Simulation summary

dissociation of adsorbed SiBr4 into adsorbed SiBr3 and Br on Mo(111); optB88-vdW//rev-vdW-DF2 (remark: the same calculation in rev-vdW-DF2 missed its lab check; it probably has a faster way to split; no saddle, as the path falls straight to the products; a reactant or product has no intact minimum; further bonds break past the saddle); E_max(proposed path) − E(gas-phase reactant) -0.74 eV